First-principles data

Formula & Space group & System & Method & Theoretical VBM–CBM gap [eV] \\
\hline
NaAlSe$_2$ & I4/mcm & - & DD-r2SCANH with spin-orbit coupling & 4.12 \\
ZnHfCl$_6$ & P$\bar{3}$1c & - & r2SCAN+rVV10 & 4.15 \\
Lu3SbO7 & Cmcm & start: r²SCAN & GW (G0W0 from r2SCAN) & 5.13 \\
monoclinic Li$_2$TiO$_3$ & - & - & HSE & 4.86 \\
CdAl4Sb4S & I-4 & - & HSE06+D3 & 1.84 \\
Mg8Sc15InO32 & R-3m & - & PBE0 & 6.63 \\
kesterite-type Cu$_2$ZnSnS$_4$ & - & - & HSE & 1.34 \\
BaMn2O4 & Pbcm & - & HSE & 4.00 \\